Simulation summary

Calculations on the band of the antisymmetric Si-C stretch of CH3 bonded to Si (mixed with the rock of CH3 bonded to Si; one mode per cell) at the reacting site after the step SiMe3(NMe2) → SiMe3* + NMe2* on bare buckled-dimer Ge(100)-p(2×2) surface (1.3 nm² cell) with rev-vdW-DF2 (remark: not checked against measurements; the product may have lower forms) yield an integrated IR absorption intensity per cell, polarised along the surface normal of 0.1 km/mol.

With r²SCAN with a full core hole, we obtain for an O atom (of a hydroxyl; neighbours Zn at 2.04 Å (which has 5 O), In at 2.23 Å (5 O), In at 2.36 Å (6 O); H at 0.992 Å; 0.99 Å from the defect) at interstitial H (charge +1; as a hydroxyl; nearest metals Zn at 2.4 Å, In at 2.6 Å, Zn at 2.7 Å, In at 2.7 Å and In at 2.8 Å) in a-In-Zn-O (cation ratio In:Zn = 5:1) (remark: such values missed their lab check; a learned potential made the glass) a ΔE_onset (O K-edge XAS, relative to the same atom without the defect) of 2.15 eV and an O K-edge NEXAFS centroid shift referenced to the same atom without the defect of 0.78 eV.